Simulation summary

| compound | case | theory | remark | result |
|---|---|---|---|---|
| bare Ru(0001) surface | ordered monolayer of the carboxylic acid C7H5F9O2 (R-COOH → RCOO* + ½ H2, R = 1H,1H,2H,2H-perfluorohexyl), 3.17 molecules per nm², 2 per cell | rev-vdW-DF2 | - | number of gauche dihedrals in the tail chains 0 per cell; average number of bonds between adsorbate and surface, Nb 2 per molecule; mean O_ads–Ru_surf bond length 2.10 Å |
| TaCl5* + Si* → TaCl4* + SiCl* on TaSi2(10-12) (Si termination, precovered with 11.8 Si per nm²) | 1.53 nm² cell | harmonic transition-state theory on r2SCAN+rVV10//rev-vdW-DF2 | the same calculation in rev-vdW-DF2 missed its lab check on clean surfaces' barriers; a ligand has nearly left the adsorbed molecule; the surface itself rearranges; may be too fast, as any rise to the separated fragments isn't counted | log10(kf/s⁻¹) at 200 °C, per site at unit coverages 4.0; log10(kf/s⁻¹) at 300 °C, per site at unit coverages 5.5; log10(kf/s⁻¹) at 400 °C, per site at unit coverages 6.6 |
| interstitial B atom beneath the ZrSi2(021) surface with Si termination | axes c < a < b, 1.6 B atoms/nm², most stable site 2.58 to 5.16 Å deep | r2SCAN+rVV10 on rescaled rev-vdW-DF2 geometries | the same calculation in rev-vdW-DF2 missed its lab check on pure metals; metastable, as a structure with a displaced host atom lies lower | incorporation energy of B with μ_B = E(BH3) − 3/2 E(H2) (gas-phase molecules, negative when exothermic) 0.90 eV; energy relative to the B adatom 1.65 eV |
| bixbyite indium oxide | defect pair of the H interstitial and a N dopant on an O site, net spin 1 μB at charge +1 and 0 μB at charge 0, in a metastable form at charge 0 | HISS | one charge is never the lowest (negative U); the host also self-traps holes; such barriers missed their lab check, and real ones can be far lower | height of the crossing point above the initial-state minimum in the configuration coordinate diagram, hole capture at q = 0 0.35 eV; Marcus-theory energy barrier to hole capture, initial charge 0 0.16 eV |